Simulation summary

Formula	System	Functional	Remark	Increase in I_IR per cell, reported as one line of the same peak amplitude [km/mol]
otherwise H-covered Si(110)	gain peak (mostly the Si-H stretch of SiH3 bonded to Si; the higher in wavenumber of 2 such) in the infrared difference spectrum (after less before, reacting groups only, field normal to the surface, 20 cm-1 line width) of the step SiH3CH3(g) → SiH3* + CH3* (at two bonded surface atoms (bare Si and bare Si)), 1.3 nm² cell	r2SCAN+rVV10	not checked against measurements; the product may have lower forms	1.2
low-cristobalite SiO2(101) (single-silanol coverage: 4.9 nm⁻²)	gain peak (mostly the antisymmetric deformation of CH3 bonded to N) in the infrared difference spectrum (after less before, reacting groups only, field normal to the surface, 20 cm-1 line width) of the step O-HfCl3* + Me2NNH2 → O-HfCl2(NHNMe2)* + HCl (earlier: HfCl4 binds at O-H and loses Cl as HCl), 1.6 nm² surface cell	r2SCAN+rVV10	not checked against measurements; the product may have lower forms	12
amorphous HfO2 with 6.7 OH/nm²	gain peak (mostly the O-H stretch of weakly hydrogen-bonded OH bonded to two Hf) in the infrared difference spectrum (after less before, reacting groups only, field normal to the surface, 20 cm-1 line width) of the step O-H* + SiMe3(NMe2) → O-SiMe3* + HNMe2, 1.2 nm² surface cell	r2SCAN+rVV10	not checked against measurements; one small patch, and a learned potential made the glass; the product may have lower forms	120